crystal & space group & case & functional & remark & result \\
\hline
WSe$_{2}$ & - & recoil event initiated on the tungsten sublattice, 2H stacking, CN = 6 (Se), 150-atom cell, 0 K, cell parameters from r2SCAN+rVV10, launched about 3° from a bond line, towards the bonded atom, 3° off the nearest bond, 131° to c, miss distance 0.1 Å from the Se atom 2.5 Å in front, one MD trajectory, 17.2 eV PKA & r2SCAN molecular dynamics & - & potential energy over the perfect crystal's (at 10.64 fs) 2.57 eV; potential energy over the perfect crystal's (at 13.53 fs) 4.11 eV; potential energy over the perfect crystal's (at 19.99 fs) 7.22 eV; potential energy over the perfect crystal's (at 30.05 fs) 6.35 eV; potential energy over the perfect crystal's (at 41.95 fs) 6.68 eV; potential energy over the perfect crystal's (at 63.19 fs) 10.44 eV \\
BN & - & recoil event initiated on the nitrogen sublattice, hexagonal BN structure, bonded to 3 B, 192-atom cell at 0 K, at r2SCAN+rVV10's lattice, kicked about 3° off [11-20], 33° from pointing at a bonded neighbour, on a line that passes 0.1 Å from the N atom 2.5 Å ahead, one trajectory after a recoil of 32.6 eV & r²SCAN & not checked against measurements & potential energy over the perfect crystal's (at the trajectory's highest frame) 24.63 eV \\
InGaZnO$_{4}$ & - & recoil event initiated on the oxygen sublattice, layered Ga/Zn-ordered phase, b < a < c, coordinated to 1 Ga + 3 In, 182 atoms, T = 0 K, direction about 3° from [100] at 62° to the closest bond, passing 0.9 Å from the In atom 3.9 Å along the path, one run at 14.3 eV recoil & PBEsol on r2SCAN geometries & not checked against measurements; may be off, as a trajectory didn't conserve energy well; may depend on the k-points and the cell's size & potential energy over the perfect crystal's (at the trajectory's highest frame) 9.56 eV \\
Si2N2O & - & recoiling N atom, sinoite structure, axes c < b < a, bonded to 3 Si, 200-atom cell at 0 K, kicked about 3° off the line of one of its bonds, away from that neighbour, 60° from pointing at a bonded neighbour, 14° from the c axis, on a line that passes 1.1 Å from the N atom 2.5 Å ahead, one trajectory after a recoil of 15.7 eV & PBEsol on r2SCAN geometries & not checked against measurements & potential energy over the perfect crystal's (at the trajectory's highest frame) 11.66 eV \\
ordered In$_{0.5}$Ga$_{0.5}$As & - & recoil event initiated on the arsenic sublattice, CuAu-ordered zinc blende lattice, site with 2 Ga and 2 In neighbours, 144-atom simulation cell at 0 K, 10.9 eV recoil launched about 3° from [1$\bar{1}$$\bar{1}$] and 66° from the nearest bond direction, its line passing 2.3 Å from the As atom 3.7 Å in front, single trajectory & r2SCAN molecular dynamics & - & potential energy over the perfect crystal's (at 61.61 fs) 6.83 eV; potential energy over the perfect crystal's (at 94.03 fs) 8.33 eV; potential energy over the perfect crystal's (at 135.67 fs) 8.85 eV; potential energy over the perfect crystal's (at 203.17 fs) 8.73 eV; potential energy over the perfect crystal's (at 300.67 fs) 8.61 eV; potential energy over the perfect crystal's (at 450.67 fs) 7.41 eV \\
cubic GaP & F$\bar{4}$3m, no. 216 & recoil event initiated on the gallium sublattice, PKA coordinated by 4 P, 144-atom supercell, 0 K, recoil direction [-1 -0.72 0.65], 11° from the direction to a bonded neighbor, impact parameter 0.5 Å with the P atom 2.3 Å ahead, single trajectory, PKA energy 17.2 eV & RPBE on r2SCAN geometries & not checked against measurements & potential energy over the perfect crystal's (at the trajectory's highest frame) 13.56 eV \\
cubic GaSb & F$\bar{4}$3m, no. 216 & recoil event initiated on the antimony sublattice, 13.1 eV PKA bonded to 4 Ga, 144-atom supercell, 0 K, recoil along [0.75 0.4 1], 54° from the direction to a bonded neighbor, impact parameter 1.4 Å relative to the Sb atom 4.1 Å ahead, single trajectory & RPBE on r2SCAN geometries & not checked against measurements & potential energy over the perfect crystal's (at the trajectory's highest frame) 9.79 eV \\
HfO$_{2}$ & - & recoil event initiated on the oxygen sublattice, monoclinic baddeleyite structure with a < b < c and β = 99°, knocked-on atom with 3 bonded Hf neighbours, 192-atom cell, 0 K, initial velocity along [0.56 1 0.7], 55° from aiming at a bonded neighbour, path missing the O atom 2.7 Å ahead by 0.8 Å, single trajectory after a 35.7 eV recoil & r2SCAN molecular dynamics & - & potential energy over the perfect crystal's (at 313.09 fs) 16.05 eV; potential energy over the perfect crystal's (at 470.59 fs) 12.64 eV \\
cubic AlSb & F$\bar{4}$3m, no. 216 & recoil event initiated on the antimony sublattice, PKA coordinated by 4 Al, 144-atom supercell, 0 K, recoil direction [0.17 -1 0.01], 48° from the direction to a bonded neighbor, impact parameter 1.8 Å with the Al atom 4.8 Å ahead, single trajectory, PKA energy 14.3 eV & HSE06 on r2SCAN geometries & not checked against measurements & potential energy over the perfect crystal's (at the trajectory's highest frame) 11.57 eV \\
WS2 & - & recoiling W atom, 2H polytype, bonded to 6 S, 150-atom cell at 0 K, at r2SCAN+rVV10's lattice, kicked along [-1 0.73 0.27 -0.02], 55° from pointing at a bonded neighbour, on a line that passes 0.8 Å from the W atom 3.1 Å ahead, one trajectory after a recoil of 51.4 eV & r2SCAN molecular dynamics & - & potential energy over the perfect crystal's (at 1058.75 fs) 23.68 eV; potential energy over the perfect crystal's (at 1586.44 fs) 20.22 eV \\
Sb$_{2}$Te$_{3}$ & - & recoil event initiated on the tellurium sublattice, tetradymite structure, primary knock-on atom coordinated by 6 Sb, 140-atom simulation cell at 0 K with the r2SCAN+rVV10 lattice, recoil roughly parallel to one bond, toward the neighbour (about 3° off), 3° from the nearest bond direction, 132° from [0001], straight-line path passing 0.2 Å from the Sb atom 3.2 Å ahead, single 9.09 eV recoil event & r2SCAN molecular dynamics & - & potential energy over the perfect crystal's (at 881.56 fs) 3.10 eV \\
MoS$_{2}$ & - & recoil event initiated on the molybdenum sublattice, 2H phase, one run with a 42.8 eV PKA bonded to 6 S atoms, 150-atom cell at 0 K, r2SCAN+rVV10 lattice constants, PKA launched ~3° off [$\bar{1}$010] and 38° from the vector to a bonded neighbour, aimed 1.5 Å wide of the S atom 1.9 Å in front & r2SCAN molecular dynamics & - & potential energy over the perfect crystal's (at 69.65 fs) 33.71 eV; potential energy over the perfect crystal's (at 102.13 fs) 29.59 eV; potential energy over the perfect crystal's (at 153.04 fs) 27.22 eV; potential energy over the perfect crystal's (at 228.46 fs) 26.37 eV; potential energy over the perfect crystal's (at 340.56 fs) 27.43 eV; potential energy over the perfect crystal's (at 512.82 fs) 24.41 eV \\